Simulation summary

- O on N's site in a stack of amorphous HfO2 between TiN(001) electrodes, 4.2 Å inside the electrode from interface 1, at a site bonded to 6 Ti, 8.6×10¹³ per cm²: LAK (remark: one site in one model; not checked against measurements) defect formation energy for electrons exchanged with the electrode Fermi level, with respect to O2 and N2 molecules -1.73 eV
- N on O's site in a stack of monoclinic HfO2(010) between W(110) electrodes, 9.8 Å from the electrode's outer plane at interface 1, in the monoclinic HfO2, at a site bonded to 3 Hf, 9.4×10¹³ per cm²: r²SCAN (remark: one site in one model; not checked against measurements) defect formation energy for electrons exchanged with the electrode Fermi level, with respect to N2 and O2 molecules 3.68 eV
- H_i defect in an MIM stack, Mo(110)/a-Al2O3/Mo(110), 1.3 Å from the electrode's outer plane at interface 1, 8.9×10¹³ per cm²: LAK (remark: one site in one model; not checked against measurements) formation energy with E_F at the electrode Fermi level, relative to H2 molecules -0.57 eV
- substitutional F at the O site in orthorhombic Hf0.5Zr0.5O2 between TiN(111) electrodes with an excess of 5.6 O per nm², 1.3 Å from the electrode's outer plane at interface 2, at a site bonded to 3 Ti + 1 Zr, 6.3×10¹³ per cm²: HSE06 (remark: one site in one model; run without spin; not checked against measurements) defect formation energy for electrons exchanged with the electrode Fermi level, with respect to F2 and O2 molecules 0.89 eV
- aluminum on hafnium's site in a stack of monoclinic HfO2(001) sandwiched between TaC(001) electrodes, 8.7 Å from the electrode's outer plane at interface 1, in the monoclinic HfO2, at a site bonded to 7 O, 7.5×10¹³ per cm²: HSE06 (remark: one site in one model; a hybrid's energy for a metal is a doubtful reference; not checked against measurements) defect formation energy, Fermi level at that of the electrode, fcc Al and hcp Hf references 1.69 eV
- N on O's site in a stack of amorphous SiO2 between TiN(001) electrodes with 1.7 more O per nm², 9.7 Å from the electrode's outer plane at interface 1, in the amorphous SiO2, at a site bonded to 2 Si, 8.6×10¹³ per cm²: r²SCAN (remark: one site in one model; a lone defect's would differ; not checked against measurements) defect formation energy for electrons exchanged with the electrode Fermi level, with respect to N2 and O2 molecules 4.62 eV
- interstitial H in a stack of amorphous HfO2 between TaN(001) electrodes, 2.1 Å from the electrode's outer plane at interface 1, 8.0×10¹³ per cm²: LAK (remark: one site in one model; not checked against measurements) formation energy with E_F at the electrode Fermi level, relative to H2 molecules -0.65 eV
- C on O's site in a stack of amorphous SiO2 between TaN(001) electrodes with 4.0 more O per nm², 2.3 Å from the electrode's outer plane at interface 1, at a site bonded to 1 Si + 1 Ta, 8.0×10¹³ per cm²: PBEsol (remark: one site in one model; its own relaxation would lower it; not checked against measurements) formation energy for an electron chemical potential equal to the electrode Fermi level, using graphite and gas-phase O2 molecules as references 6.22 eV
- Cl on O's site in a stack of amorphous HfO2 between Ti3AlC(001) electrodes, 1.9 Å from the electrode's outer plane at interface 1, at a site bonded to 1 Al + 2 Hf, 7.2×10¹³ per cm²: HSE06 (remark: one site in one model; includes a wider rearrangement of the stack; run without spin; not checked against measurements) defect formation energy for electrons exchanged with the electrode Fermi level, with respect to Cl2 and O2 molecules 4.16 eV
- O vacancy in TiN(001)/a-Ta2O5/TiN(001), 5.1 Å from the electrode's outer plane at interface 1, in the amorphous Ta2O5, at a site bonded to 3 Ta, 8.6×10¹³ per cm²: LAK (remark: one site in one model; includes a wider rearrangement of the stack; not checked against measurements) formation energy with E_F at the electrode Fermi level, relative to O2 molecules 6.41 eV, E_scav of this O onto an interior N site of the electrode, that N pushed towards or into the interface (negative = favourable) 6.96 eV, scavenging energy for moving this site's O into an existing N vacancy in the electrode (negative = favourable) 1.79 eV, reaction energy for moving this site's oxygen atom to the nearer interface (negative = exothermic) 2.97 eV
- V_O in Ru(0001)/a-HfO2/Ru(0001), 7.3 Å from the electrode's outer plane at interface 2, in the amorphous HfO2, at a site bonded to 4 Hf, 10.5×10¹³ per cm²: LAK (remark: one site in one model; includes another atom's leaving its site; includes a wider rearrangement of the stack; a lone defect's would differ; far spins add noise; not checked against measurements) formation energy with E_F at the electrode Fermi level, relative to O2 molecules 5.07 eV, oxygen scavenging energy of this site, with the O ending as an interstitial in the electrode interior (negative = favorable) 6.17 eV, reaction energy for moving this site's oxygen atom to the nearer interface (negative = exothermic) 1.91 eV
- O vacancy in a sandwich of monoclinic HfO2(010) between Mo(110) electrodes, 7.1 Å from the electrode's outer plane at interface 2, in the monoclinic HfO2, at a site bonded to 3 Hf, 9.4×10¹³ per cm²: r²SCAN (remark: one site in one model; not checked against measurements) formation energy with E_F at the electrode Fermi level, relative to O2 molecules 6.81 eV, oxygen scavenging energy of this site, with the O ending as an interstitial in the electrode interior (negative = favorable) 6.04 eV, reaction energy for moving this site's oxygen atom to the nearer interface (negative = exothermic) 1.89 eV
- TiN(001)/a-Al2O3/TiN(001) stack with an interstitial H, 3.6 Å inside the electrode from interface 2, 8.6×10¹³ per cm²: PBEsol (remark: one site in one model; its own relaxation would lower it; not checked against measurements) formation energy with E_F at the electrode Fermi level, relative to H2 molecules 2.12 eV
- O on N's site in a stack of monoclinic ZrO2(010) between TiN(001) electrodes, in the electrode's outer plane at interface 1, at a site bonded to 5 Ti, 9.2×10¹³ per cm²: LAK (remark: one site in one model; not checked against measurements) defect formation energy for electrons exchanged with the electrode Fermi level, with respect to O2 and N2 molecules -2.23 eV
- Al occupying one W lattice site in an a-SiO2 stack with W(110) top and bottom electrodes and excess O at an areal density of 1.8 nm⁻², in the electrode's outer plane at interface 1, at a site bonded to 2 O + 8 W, 8.8×10¹³ per cm²: PBEsol (remark: one site in one model; not checked against measurements) formation energy at the electrode's Fermi level (against fcc Al and bcc W) -0.61 eV
- Ru vacancy in a stack of amorphous SiO2 between Ru(0001) electrodes with 1.1 more O per nm², in the electrode's outer plane at interface 1, at a site bonded to 1 O + 9 Ru, 10.5×10¹³ per cm²: r²SCAN (remark: one site in one model; not checked against measurements) formation energy at the electrode's Fermi level (against hcp Ru) 1.09 eV